Crystal & Symmetry & System & Theory & Remark & Substitution energy [eV] \\
\hline
zirconium nitride chloride (ZrNCl) & - & point defect Br_Cl in a sheet, site fraction 1/8 & GGA-PBE & doubtful: it includes the strain energy of another functional's geometry & 0.4 \\
cubic GaAgKCsF₆ & F-43m & point defect Rb_Cs, site fraction 1/4 & PBE+D3(BJ) & doubtful: it includes the strain energy of another functional's geometry & 0.1 \\